Computed values

the vapor-phase elimination of atomic Cl from SnCl3(OAc) to give SnCl2(OAc) was studied in ωB97M-V//ωB97X-D3(BJ) (remark: not checked against measurements), where its bond dissociation energy at 0 K equals 3.53 eV.
Within r2SCAN-D4//ωB97X-D3(BJ), the gas-phase fragmentation of HOCH2CH2OH into two identical CH2OH units (parent molecule: ethylene glycol) (remark: not checked against measurements) is found to have a bond dissociation energy at 0 K of 3.23 eV.
Within ωB97M-V//ωB97X-D3(BJ), the gas-phase dissociation Si(NH2)(OMe)2 → Si(OMe)2 + NH2 (remark: not checked against measurements) is found to have a bond dissociation energy at 0 K of 2.29 eV.
the gas-phase dissociation InMe2(AsH3) → InMe(AsH3) + CH3 was studied in PBE0-D3(BJ)//ωB97X-D3(BJ) (remark: not checked against measurements), where its bond dissociation energy at 0 K equals 1.18 eV.
Within r2SCAN-D4//ωB97X-D3(BJ), the gas-phase dissociation Si(NEt2)(OMe)3 → Si(NEt2)(OMe)2 + OCH3 (remark: not checked against measurements) is found to have a bond dissociation energy at 0 K of 4.89 eV.
the gas-phase dissociation GaMe2(dmp) → GaMe2 + dmp (dmp: 3-dimethylaminopropyl) was studied in B2GP-PLYP-D3(BJ)//ωB97X-D3(BJ) (remark: not checked against measurements), where its bond dissociation energy at 0 K equals 3.89 eV.
the gas-phase dissociation SiMe(NH2)2 → Si(NH2)2 + CH3 was studied in B2GP-PLYP-D3(BJ)//ωB97X-D3(BJ) (remark: not checked against measurements), where its bond dissociation energy at 0 K equals 1.62 eV.
Within B2GP-PLYP-D3(BJ)//ωB97X-D3(BJ), the vapor-phase elimination of atomic O from RuO3F to give RuO2F (remark: not checked against measurements) is found to have a bond dissociation energy at 0 K of 3.04 eV.
RuBr2(CO)4 → RuBr2(CO)3 + CO (gas phase) was studied in PBE0-D3(BJ)//ωB97X-D3(BJ) (remark: not checked against measurements), where its bond dissociation energy at 0 K equals 1.27 eV.
the gas-phase dissociation AlCl(OSiMe3) → Al(OSiMe3) + Cl was studied in B2GP-PLYP-D3(BJ)//ωB97X-D3(BJ) (remark: not checked against measurements), where its bond dissociation energy at 0 K equals 2.99 eV.
the gas-phase dissociation GeMe3(CF3) → GeMe2(CF3) + CH3 was studied in B2GP-PLYP-D3(BJ)//ωB97X-D3(BJ) (remark: not checked against measurements), where its bond dissociation energy at 0 K equals 3.45 eV.
Within ωB97M-V//ωB97X-D3(BJ), the gas-phase dissociation Cr(acac) → Cr + acac (acac: acetylacetonato) (remark: not checked against measurements) is found to have a bond dissociation energy at 0 K of 3.49 eV.
the vapor-phase elimination of atomic F from GeH3F to give GeH3 was studied in ωB97M-V//ωB97X-D3(BJ) (remark: not checked against measurements), where its bond dissociation energy at 0 K equals 5.32 eV.
the vapor-phase elimination of atomic I from AsHI to give AsH was studied in B2GP-PLYP-D3(BJ)//ωB97X-D3(BJ) (remark: not checked against measurements), where its bond dissociation energy at 0 K equals 2.04 eV.
Within PBE0-D3(BJ)//ωB97X-D3(BJ), the gas-phase dissociation IrCp(C4H6) → IrCp + 1,3-C4H6 (ligand: butadiene) (remark: not checked against measurements) is found to have a bond dissociation energy at 0 K of 4.80 eV.
Within ωB97M-V//ωB97X-D3(BJ), the gas-phase dissociation MoCl3(OMe) → MoCl3 + OCH3 (remark: not checked against measurements) is found to have a bond dissociation energy at 0 K of 3.18 eV.